Calculated properties

r2SCAN gives CuLa (space group No. 221) a nearest neighbours (La–Cu) of 3.16 Å.